First-principles data

According to SCAN, Mg₃Cu₃S₄Te₂ in No. 156 (under an applied pressure of 4 GPa) has a N(E) within ~0.4 eV of EF of 0.520 states/eV per atom.

Experimentally, TiAl3 (I4/mmm) has a Poisson's ratio of 0.18. Experimentally, TiAl3 (tI8, I4/mmm) has a shear modulus of 93 GPa (polycrystal, average of single-crystal constants). Experimentally, TiAl3 (I4/mmm) has a Young's modulus of 215 GPa. According to DFT (PBEsol), L12 TiAl₃ has a N(E) within ~0.4 eV of EF of 0.567 states/eV per atom, an isotropic shear modulus μ (Hill approximation) of 74.54 GPa, an E_Hill of 183.0 GPa, a maximum zone-centre phonon frequency ω_max of the modelled cell of 353.3 1/cm, a νH of 0.227 and an aggregate compressional wave velocity VP of 7.800 km/s.

At the TM level, WMoSi₄C₆ in No. 156 shows a N(E) within ~0.4 eV of EF of 0.328 states/eV per atom.

At the DFT (PBEsol) level, RhNiIn₂ in No. 123 shows a N(E) within ~0.4 eV of EF of 0.570 states/eV per atom and a maximum zone-centre phonon frequency ω_max of the modelled cell of 225.9 1/cm.

According to hybrid DFT (HSE06), V₅FeRu₂ in No. 65 has a N(E) within ~0.4 eV of EF of 0.546 states/eV per atom.

At the DFT (r2SCAN) level, Ta3MoW2B6 in C2 shows a N(E) within ~0.4 eV of EF of 0.321 states/eV per atom, a maximum zone-centre phonon frequency ω_max of the modelled cell of 686.8 1/cm and a mixing energy relative to TaMoB₂ and TaWB₂ in the Amm2 structure of -1.580 meV atom⁻¹.

At the DFT (PBEsol) level, BaCaAu₂Zn₂ in No. 12 shows a N(E) within ~0.4 eV of EF of 0.580 states/eV per atom.

According to hybrid DFT (HSE06), RuCo₂NiSi₈ in No. 123 (+2% (001) biaxial strain) has a N(E) within ~0.4 eV of EF of 0.286 states/eV per atom.

At the r2SCAN+SOC level, MgZr₂In in No. 69 shows a N(E) within ~0.4 eV of EF of 0.843 states/eV per atom.

According to AM05, Ti₃GaN₂ in No. 194 has a N(E) within ~0.4 eV of EF of 0.484 states/eV per atom.

According to DFT (r2SCAN), MgCuPtZn₃ in No. 38 has a N(E) within ~0.4 eV of EF of 0.340 states/eV per atom, a maximum zone-centre phonon frequency ω_max of the modelled cell of 305.1 1/cm and a mixing energy relative to MgPt₂Zn₃ and MgCu₂Zn₃ in the P6/mmm structure of -26.54 meV atom⁻¹.

According to OFR2, L21 YAg₂In has a N(E) within ~0.4 eV of EF of 0.357 states/eV per atom.

At the rVV10 level, α-TiBr₃ shows a N(E) within ~0.4 eV of EF of 0.727 states/eV per atom, a spin polarization near the Fermi level of 95.37 %, a maximum zone-centre phonon frequency ω_max of the modelled cell of 281.4 1/cm and a largest on-site spin moment of 0.875 μB.

At the DFT (LDA) level, WAlS₄ in No. 14 shows a N(E) within ~0.4 eV of EF of 0.439 states/eV per atom.

According to DFT (r2SCAN), In₆SeS₃ in No. 6 has a N(E) within ~0.4 eV of EF of 0.184 states/eV per atom, a maximum zone-centre phonon frequency ω_max of the modelled cell of 224.9 1/cm and a mixing energy relative to In₃Se₂ and In₃S₂ in the R-3m structure of 2.926 meV atom⁻¹.

According to DFT (r2SCAN), In₅GaN₅As in No. 156 has a N(E) within ~0.4 eV of EF of 0.098 states/eV per atom.